DFT results

harmonic transition-state theory on optB88-vdW//rev-vdW-DF2 run on the reaction H2O* + O* → 2 OH* on Mo(321) (remark: the same calculation in rev-vdW-DF2 missed its lab check on barriers; no saddle, as the path falls straight to the products) finished: log10 of the forward rate coefficient in s⁻¹ per surface site at 200 °C, for unit coverages of the reactants = 12.7, log10 of the forward rate coefficient in s⁻¹ per surface site at 300 °C, for unit coverages of the reactants = 12.5, log10 of the forward rate coefficient in s⁻¹ per surface site at 400 °C, for unit coverages of the reactants = 12.3, log10 of the reverse reaction rate per site in s⁻¹ at unit coverages and 300 °C = 4.3
harmonic transition-state theory on RPBE//rev-vdW-DF2 run on reaction Ni(iPr-amd)* → Ni* + iPr-amd* on Al/Ni-terminated NiAl(110), iPr-amd: N,N'-diisopropylacetamidinate finished: decadic logarithm of the forward rate coefficient in s⁻¹ at 200 °C = -1.8, decadic logarithm of the forward rate coefficient in s⁻¹ at 300 °C = 0.6, decadic logarithm of the forward rate coefficient in s⁻¹ at 400 °C = 2.3, log10 of the reverse reaction rate per site in s⁻¹ at unit coverages and 300 °C = 5.3
harmonic transition-state theory on optB88-vdW//rev-vdW-DF2 run on CH2C(C)CH* dissociation to CH2C(C)C* + H* at the (10-15) surface of ruthenium (remark: the same calculation in rev-vdW-DF2 missed its lab check on barriers) finished: decadic logarithm of the forward rate coefficient in s⁻¹ at 200 °C = 7.7, decadic logarithm of the forward rate coefficient in s⁻¹ at 300 °C = 8.7, decadic logarithm of the forward rate coefficient in s⁻¹ at 400 °C = 9.4, log10 of the reverse reaction rate per site in s⁻¹ at unit coverages and 300 °C = 7.2
harmonic transition-state theory on r²SCAN+rVV10//rev-vdW-DF2 run on dissociation of adsorbed cyclo[C(CHCH3)CHCHCHCH] into cyclo[C(CHCH2)CHCHCHCH]* and H* on Rh(211) (remark: the same calculation in rev-vdW-DF2 missed its lab check on barriers; the slab's lower magnetic state isn't used) finished: decadic logarithm of the forward rate coefficient in s⁻¹ at 200 °C = 10.3, decadic logarithm of the forward rate coefficient in s⁻¹ at 300 °C = 10.7, decadic logarithm of the forward rate coefficient in s⁻¹ at 400 °C = 11.0, log10 of the reverse reaction rate per site in s⁻¹ at unit coverages and 300 °C = 6.1, log10 of the reactive uptake coefficient per gas-surface collision at T = 300 °C = 0.0
harmonic transition-state theory on RPBE//rev-vdW-DF2 run on Ir(CH2CHCH2)(CO)3* → Ir(CO)3* + CH2CHCH2* on Ir(211) (remark: it probably has a faster way to split) finished: decadic logarithm of the forward rate coefficient in s⁻¹ at 200 °C = 10.0, decadic logarithm of the forward rate coefficient in s⁻¹ at 300 °C = 10.6, decadic logarithm of the forward rate coefficient in s⁻¹ at 400 °C = 11.0, log10 of the reverse reaction rate per site in s⁻¹ at unit coverages and 300 °C = -14.9, log10 of the reactive uptake coefficient per gas-surface collision at T = 300 °C = 0.0